First-principles data

P6/mmm BaAg5(10-10) on P21/c Co2Al9(001) by r2SCAN+rVV10 => interfacial work of separation 1.96 J m⁻², smallest cross-interface atomic separation 2.50 angstrom, Φ(BaAg₅) − Φ(Co₂Al₉) -0.22 eV
hexagonal MoS₂(0001) grown on trigonal MgO₂H₂(0001) by r2SCAN+rVV10 => interfacial work of separation 0.32 J m⁻², smallest cross-interface atomic separation 2.79 angstrom, interface dipole potential 0.40 eV
F as an interstitial at the interface of Ti3SiC2(0001) on 4H-SiC(0001), 3.05×10¹⁴ per cm² by r2SCAN meta-GGA (remark: the reference site may not be converged; a lone dopant may differ; an idealized interface; this method failed its lab check on Si and Ge) => impurity segregation energy at the interface with respect to the 4H-SiC bulk -4.06 eV, bulk-to-interface segregation energy ΔE_seg (Ti₃SiC₂ bulk reference) -0.65 eV, impurity partitioning energy in Ti₃SiC₂ with respect to bulk 4H-SiC -3.41 eV
Si₀.₇Lu₀.₃O₁.₈₅/4H-SiC by r2SCAN with hybrid band edges (remark: a learned potential made the glass) => valence band offset Ev(4H-SiC) − Ev(Si₀.₇Lu₀.₃O₁.₈₅) 3.025 eV